## hexagonal Sc$_{3}$Ti$_{3}$FeBiSb (space group P$\bar{6}$, #174)
PBEsol results
mass density: 6.244 g/cc
average nearest-neighbor distance: 2.701 Å
a-axis length: 7.319 Å
unit cell dimension c: 3.812 Å
average nearest-neighbor distance around Bi (CN = 9): 2.985 Å
average nearest-neighbor distance around Sb (CN = 9): 2.940 Å

## monoclinic Ti$_{2}$NiPd$_{3}$Si$_{2}$Ge$_{2}$ (space group C2, #5)
r2SCAN results
mass density: 7.393 g/cc
average nearest-neighbor distance: 2.403 Å
a-axis length: 5.373 Å
lattice parameter b: 10.55 Å
unit cell dimension c: 5.363 Å
lattice angle β of the conventional cell: 94.20 °

## orthorhombic Ti$_{2}$CoNi (space group Amm2, #38)
r2SCAN results
mass density: 6.715 g/cc
average nearest-neighbor distance: 2.492 Å
a-axis length: 4.066 Å
lattice parameter b: 2.831 Å
unit cell dimension c: 18.33 Å
average nearest-neighbor distance around Co (CN = 11): 2.613 Å

## tetragonal BaPbAl$_{4}$S$_{8}$ (space group P422, #89)
HSE06 results
mass density: 3.440 g/cc
average nearest-neighbor distance: 2.390 Å
a-axis length: 7.611 Å
unit cell dimension c: 5.909 Å
average nearest-neighbor distance around Ba (CN = 8): 3.257 Å
average nearest-neighbor distance around Pb (CN = 8): 3.176 Å

## monoclinic CuPd$_{5}$In$_{2}$SnSb (space group Pm, #6)
r2SCAN results
mass density: 9.482 g/cc
average nearest-neighbor distance: 2.648 Å
a-axis length: 5.522 Å
lattice parameter b: 4.372 Å
unit cell dimension c: 7.731 Å
lattice angle β of the conventional cell: 90.40 °

## monoclinic Pb$_{5}$SSe$_{2}$Te$_{2}$ (space group C2/m, #12)
r2SCAN results
mass density: 7.957 g/cc
average nearest-neighbor distance: 3.116 Å
min. internuclear distance: 3.031 Å

## Hf2Zr3SSe9 (space group Cm)
r2SCAN+D3(BJ) results
mass density: 6.060 g/cc
average nearest-neighbor distance: 2.645 Å
a-axis length: 32.52 Å
lattice parameter b: 3.758 Å
unit cell dimension c: 6.159 Å
lattice angle β of the conventional cell: 90.04 °

## tetragonal Ba$_{2}$Pb$_{4}$HfO$_{8}$ (space group I4/mmm, #139)
HSE06 results
mass density: 8.289 g/cc
average nearest-neighbor distance: 2.375 Å
a-axis length: 7.349 Å
unit cell dimension c: 10.46 Å
average nearest-neighbor distance around Ba (CN = 6): 2.635 Å
average nearest-neighbor distance around Pb (CN = 6): 2.633 Å

## CsRbScAgF6 (space group R3)
PBEsol results
mass density: 4.642 g/cc
average nearest-neighbor distance: 2.271 Å
a-axis length: 6.263 Å
unit cell dimension c: 15.33 Å
average nearest-neighbor distance around Rb (CN = 12): 3.137 Å
average nearest-neighbor distance around Cs (CN = 12): 3.137 Å

## Zr4N4BrClI2 (space group Fmm2)
HSE06+D3 results
mass density: 4.771 g/cc
average nearest-neighbor distance: 2.364 Å
a-axis length: 7.281 Å
lattice parameter b: 8.188 Å
unit cell dimension c: 18.45 Å
average nearest-neighbor distance around Br (CN = 2): 2.773 Å

## InAl2Ga2Sb5 (space group Imm2)
r2SCAN results
mass density: 5.021 g/cc
average nearest-neighbor distance: 2.679 Å
a-axis length: 4.410 Å
lattice parameter b: 22.04 Å
unit cell dimension c: 6.242 Å
average nearest-neighbor distance around Al (CN = 4): 2.684 Å

## SrCaIn₂Al₂Te₄Se₄ (space group P2)
HSE06 results
mass density: 4.681 g/cc
average nearest-neighbor distance: 2.622 Å
a-axis length: 6.778 Å
lattice parameter b: 8.006 Å
unit cell dimension c: 8.092 Å
lattice angle β of the conventional cell: 90.37 °